Calculated properties

We ran r2SCAN+rVV10 on a Hf atom (bonded to 4 N, and to O of the surface) of intact adsorbed Hf(NEtMe)4 on clean bixbyite In2O3(111) surface (coverage 0.56 per nm²) and found that its shortest Hf-N bond distance is 2.01 Å, its max. Hf-N bond distance is 2.21 Å, its Hf–O bond length to the surface is 2.19 Å and its height above the topmost non-hydrogen atom of the adsorbate-free surface is 1.8 Å.